Calculated properties

| compound | space group | system | method | remark | ¹³C Fermi contact term a [MHz] | b(¹³C) (where A∥ = a + 2b) [MHz] |
|---|---|---|---|---|---|---|
| 4H-SiC | P63mc | C on Si's site next to Ga on Si's site, 4H polytype, charge 0, spin 1/2, on the hexagonal site of Si and the quasi-cubic site of Si, about Cs symmetry, nucleus: C with 4 C at 1.59 to 1.68 Å, part of the defect, 1.59 Å from the atom with the most spin | r²SCAN on HSE06 geometries | in a test radical the isotropic part was over 25% off the all-electron value | -14.4 | 0.88 |